DFT results

p(2×2)-reconstructed Ge(100) slab (initially adsorbate-free, tilted dimers) with HF added at an areal density of 6.3 nm⁻², recoil ejection of GeF2 from the surface, single trajectory, recoil energy 3.928 eV, whole GeF2 group kicked along the outward surface normal, 2 Ge–Ge bonds to the surface, group's Ge atom 3.38 Å below the topmost atom, 1.28 nm² cell, 0 K by r2SCAN molecular dynamics -> E_k of GeF2 normal to the surface (t = 20.8 fs) 3.25 eV, E_k of GeF2 normal to the surface (t = 43.3 fs) 2.04 eV, E_k of GeF2 normal to the surface (t = 76.3 fs) 0.81 eV, E_k of GeF2 normal to the surface (t = 142.3 fs) 0.14 eV, E_k of GeF2 normal to the surface (t = 239.8 fs) 0.23 eV, E_k of GeF2 normal to the surface (t = 314.8 fs) 0.26 eV